Simulation summary

Mg at the Σ9 (114)[1-10] symmetric tilt grain boundary in fcc Ir, substituting on the most open Ir site, one solute atom per 1.25 nm² / r2SCAN meta-GGA (remark: this method missed its lab check) / segregation energy relative to a substitutional site in bulk Ir (negative = favorable segregation) -0.73 eV